DFT results

We ran PBEsol on CdSnGeO₄ [No. 26] and found that its calculated widest band gap in the vicinity of the Fermi level is 0.305 eV and its calculated HOMO-LUMO energy gap ΔEHL is 0.305 eV.

We ran HSEsol on the (110) surface plane of VW₃Cr₄ [No. 123] (slab thickness = 8.4 Å) (remark: doubtful: it includes the strain energy of another functional's geometry) and found that its surface energy per unit area is 3.95 J m⁻².

We ran HSE06 on Mg₄Ag₃Sn [No. 166] (remark: doubtful: it includes the strain energy of another functional's geometry) and found that its ΔEf is -0.19 eV atom⁻¹.

We ran rVV10 on the point defect Sb_Al in Cu2Sb-type manganese aluminum germanide (1 out of 8) and found that its density of states within about 0.4 eV of the Fermi energy is 0.629 states/eV per atom, its DOS spin polarization near EF is -20.29 %, its net magnetic moment of the simulation cell (spin only) is 15.47 Bohr magnetons and its maximum local spin moment is 2.044 Bohr magnetons.